DFT results

| Formula | Space group | System | Functional | Remark | Result |
|---|---|---|---|---|---|
| BiCrHfO6 | P42nm | - | HSE06 | - | maximum magnitude of the atomic-sphere moment μ(Cr) 2.45 μB |
| monoclinic NaCoCl3 | C2/c | - | r²SCAN+U+rVV10 | - | average spin moment m_s per Co site including the moments it induces 3 μB |
| trigonal Eu8(CN)(CN2)3I9 | P3m1 | - | r²SCAN+rVV10 | - | magnitude of the Eu spin magnetic moment with spin-orbit coupling 6.73 μB; total spin mag. moment incl. SO coupling 55.84 μB per formula unit |
| hexagonal Mg6PtGa2 | P-62m | - | r²SCAN | - | unscreened free-electron (Drude) plasma energy 5.23 eV; minimum unscreened ħω_p over polarizations 5.12 eV; energy of the lowest plasmon mode 12.03 eV; plasmonic quality factor −ε_1/ε_2 at 633 nm 0.84; solar absorptivity of the opaque material 25 %; visible light transmittance of a 10 nm film 17 % |
| monoclinic YAu6In2 | C2/m | - | r²SCAN | - | ħω_p 4.81 eV; r.m.s. Fermi speed 7.37 ×10⁵ m/s; ρλ 16.9 ×10⁻¹⁶ Ω m²; minimum plasma frequency 4.44 eV; highest plasma frequency ω_p in any direction 5.06 eV; electrical resistivity times electron mean free path (ρ·λ) for transport along the best axis 15.5 ×10⁻¹⁶ Ω m² |
| monoclinic Ag3Ni(PO4)2 | C2/m | - | r²SCAN+U | - | Ni atomic magnetic moment μ(Ni) 1.74 μB |
| monoclinic Pd2Ag | C2/m | - | r²SCAN | - | elastic stiffness constant C11 219 GPa; elastic stiffness constant C12 105 GPa; elastic stiffness constant C13 128 GPa; elastic stiffness constant C22 236 GPa; elastic stiffness constant C23 117 GPa; elastic stiffness constant C33 210 GPa |
| tetragonal HoFe2Si2 | I4/mmm | - | r²SCAN | - | unscreened free-electron (Drude) plasma energy 4.00 eV; minimum unscreened ħω_p over polarizations 3.52 eV; energy of the lowest plasmon mode 17.13 eV; solar absorptivity of the opaque material 47 %; visible light transmittance of a 10 nm film 32 %; spectral width of the indefinite-permittivity range 0.00 eV |
| Y3Pd7Ga4 | C2/m | - | r²SCAN | - | ħω_p 3.22 eV; r.m.s. Fermi speed 4.17 ×10⁵ m/s; ρλ 22.5 ×10⁻¹⁶ Ω m²; minimum plasma frequency 2.69 eV; highest plasma frequency ω_p in any direction 3.93 eV; electrical resistivity times electron mean free path (ρ·λ) for transport along the best axis 16.0 ×10⁻¹⁶ Ω m² |
| TaCo3B2 | Imma | - | r²SCAN | - | N(E_F) with SOC 0.48 per eV per atom; cohesive energy with SOC 6.01 eV atom⁻¹ |
| tetragonal NaSn5 | P-421m | - | r²SCAN | - | density 5.68 g/cm³ |
| Ti4In2ON | P-3m1 | - | r²SCAN | metallic, and in good metals electrons carry most of the heat | K/G 1.88; longitudinal wave velocity 6.30 km s⁻¹; sound velocity v_T (shear mode) 3.51 km s⁻¹; average sound velocity 3.91 km s⁻¹; characteristic Debye temperature Θ 480 K; κ_min 1.3 W/m·K |
| K3AmF8 | I4/mmm | - | r²SCAN shifted to the HSE06 gap | - | index of refraction at 589 nm for light polarized perpendicular to the c-axis 1.62; refractive index along the c axis at 589 nm 1.65 |
| orthorhombic Y2AgSi3 | Fmmm | - | r²SCAN | - | R(450 nm) 44 %; R(550 nm) 52 %; R(633 nm) 53 %; R(650 nm) 53 % |
| orthorhombic Sc3Ga4 | Immm | - | r²SCAN | - | (ρλ)_max (worst transport axis) 60.3 ×10⁻¹⁶ Ω m² |
| Ce2PuI6 | C2/m | - | r²SCAN+rVV10 | - | volume per atom 40.2 Å³/atom |
| YIrZn | Cmcm | 193Ir Mössbauer spectrum | r²SCAN | - | Ir IS vs. Ir metal 1.15 mm/s |
| BaSe2O5 | P21/c | - | r²SCAN | - | occupation n_5p per Ba atom 6.0; centroid of the occupied Ba 5p PDOS (E_VBM = 0) -10.39 eV; occupation n_4p per Se atom 2.1; centroid of the occupied Se 4p PDOS (E_VBM = 0) -4.68 eV; occupation n_2p per O atom 4.9; centroid of the occupied O 2p PDOS (E_VBM = 0) -2.49 eV |
| RaSr5O6 | C2/m | - | r²SCAN | - | average Bader volume of Ra 26.8 Å³; average Bader volume of Sr 17.3 Å³; average Bader volume of O 17.5 Å³ |
| cubic La12Fe6Sn | Im-3 | - | r²SCAN | - | elastic stiffness constant C11 53.2 GPa; elastic stiffness constant C12 28.9 GPa; elastic stiffness constant C44 14.9 GPa |
| orthorhombic Pd2S3 | Pmmn | - | r²SCAN+rVV10 | - | S–S nearest-neighbor distance 2.08 Å; shortest Pd–S bond length 2.33 Å |
| monoclinic MnTi2Te6 | C2/m | - | r²SCAN+rVV10 | - | magnetic moment per atom 0.39 Bohr magnetons per atom |
| monoclinic BiGa2AlS6 | C2/c | - | HSE06 | - | theoretical band gap 2.36 eV |
| C19H11BrN2O3 | P-1 | - | r²SCAN+rVV10 | - | ΔE(VB1–VB2) 0.05 eV |